Computed values

r2SCAN+SOC predicts that Bi$_2$CdSn (Fm$\bar{3}$m, #225) (at 1.5 GPa) has a DOS within ~0.2 eV of E$_F$ of 0.620 states/eV per atom and an avg. Fermi velocity v$_F$ of 7.184 10⁵ m/s. LDA gives Au8In2SnPbSb4 (Cmmm) a mean atomic volume of 22 Å³/atom. HSE06 predicts that Fe4CoNi2 (Fmm2) (+1% biaxial strain in the (001) plane) has a magnetic moment per atom of 2.1 μB per atom. optPBE-vdW predicts that C$_{10}$H$_2$CuF$_{12}$O$_4$ (P$\bar{1}$, #2) (remark: without LO-TO splitting) has a highest optical phonon frequency at Γ of 3181 cm-1.